Q: What does optB88-vdW//rev-vdW-DF2 give for CCN on the Al-terminated (001) surface of θ-phase CuAl2 (remark: the same calculation in rev-vdW-DF2 missed its lab check)?
A: The formation energy w.r.t. CH4(g) + NH3(g) + H2(g) is 2.89 eV.